DFT results

PBE predicts that LaO8ScTa2 (space group Cm) has a calculated widest band gap in the vicinity of the Fermi level of 3.417 eV and a calculated energy gap between occupied and unoccupied states of 3.417 eV.